DFT results

Calculations on layered LCO (temperature: 300) with r2SCAN+U yield a four-phonon scattering fraction for heat-carrying modes at room temperature from the Boltzmann transport equation with r2SCAN+U of 15 % and a phonon mean free path at 50% cumulative lattice thermal conductivity at room temperature (BTE, r2SCAN+U) of 29.4 nm.